formula & symmetry & method & atomic volume [Å3/atom] \\
\hline
PaSbO5 & Cmce & DFT (r2SCAN) & 14.0 \\